Calculated properties

We ran DFT-PBEsol on GdCuInO<sub>4</sub> (space group I4mm) and found that its magnetic moment per atom is 1.0 μ_B/atom.
When CoAl (space group P-3m1) is calculated with DFT-PBEsol, the magnetic moment per atom is 0.0 μ_B/atom.
We ran WC on Cu5Co3 (space group Im-3m) and found that its magnetic moment per atom is 0.5 μ_B/atom.
When TiTaCo<sub>6</sub> (space group P4/mmm) is calculated with WC, the magnetic moment per atom is 0.5 μ_B/atom.